DFT results

With derived from the RPA on the volume (on r²SCAN's orbitals), we obtain for tetragonal URuIr2 in P4/mmm, tetragonal a density by the RPA of 18.58 g/cm³.

With derived from the RPA on the volume (on r²SCAN's orbitals), we obtain for monoclinic Re2Ru3Os2Ir5 in Pm, monoclinic a density by the RPA of 19.87 g/cm³.

Calculations on orthorhombic ordered Sr0.5Ca0.5TiO3 in Cmcm, orthorhombic with derived from the RPA on the volume (on r²SCAN's orbitals) yield a density by the RPA of 4.59 g/cm³.

Calculations on orthorhombic Sr2Th4H13 in Pmm2, orthorhombic with derived from the RPA on the volume (on r²SCAN's orbitals) yield a density by the RPA of 7.45 g/cm³.